DFT results

Compound; Space group; Functional; Remark; TO phonon frequency at Γ [cm-1]; experiment
rock-salt EuTe; -; PBE0; -; 101; zone-centre TO phonon = 111.7 cm⁻¹ (2 K, IR measurements)
ilmenite MgO3Ti; -; DFT (r2SCAN); the highest polar mode's; 713; -
scheelite O4SrW; -; revPBE+D3; the highest polar mode's; 787; -
β-Cs2O4S; -; RPBE; the highest polar mode's; 1050; -
B1 PbTe; -; RPBE; negative for an imaginary frequency, though too near zero to be told from a real one; -18.6; zone-centre TO phonon = 32 cm⁻¹
K4Nb6O17; Pna21; revPBE; the highest polar mode's; 875; -
pyrochlore O7Ti2Y2; No. 227; r²SCAN+D3; the highest polar mode's; 549; -
β-Bi2Mo2O9; -; DFT (r2SCAN); the highest polar mode's; 922; -